Computed values

At the DFT (PBEsol) level, NiPdGe<sub>2</sub> (No. 31) shows a density of states within about 0.2 eV of the Fermi energy of 0.292 states/eV per atom.
According to DFT (PBEsol), the (110) surface plane of body-centered cubic Mo (8.9 Å thick film) has a density of states within about 0.2 eV of the Fermi energy of 0.972 states/eV per atom.
According to WC, D022-TiGa3 (I4/mmm) has a density of states within about 0.2 eV of the Fermi energy of 0.362 states/eV per atom and a ⟨v<sub>F</sub>⟩ of 5.497 10⁵ m/s.
At the DFT (PBEsol) level, the (010) surface plane of MnNb (No. 65) (13.4 Å thick film) shows a density of states within about 0.2 eV of the Fermi energy of 1.118 states/eV per atom, a spin polarization ratio near the Fermi energy of 10.04 % and a max. atomic spin moment m<sub>s</sub> of 1.591 μ_B.
According to r2SCAN meta-GGA, Sn<sub>3</sub>CGe<sub>2</sub> (No. 156) (remark: doubtful) has a density of states within about 0.2 eV of the Fermi energy of 0.097 states/eV per atom.
According to DFT (PBE), the (010) surface plane of WNb (No. 67) (4.5 Å thick film) has a density of states within about 0.2 eV of the Fermi energy of 1.226 states/eV per atom.
At the DFT (PBEsol) level, the (0001) surface of C40 VSi2 (P6422) (10.5 Å film) shows a density of states within about 0.2 eV of the Fermi energy of 0.663 states/eV per atom, a spin polarization ratio near the Fermi energy of -6.42 % and a max. atomic spin moment m<sub>s</sub> of 0.877 μ_B.
At the RPBE level, the (100) surface of Ti7C2N5 (C2/m) (9.4 Å film) shows a density of states within about 0.2 eV of the Fermi energy of 0.351 states/eV per atom.